TiPtS2Se2 (space group #12), lattice fixed to that of SnPtS2Se2 by optB88-vdW => density of states within about 0.2 eV of the Fermi level 0.333 states/eV per atom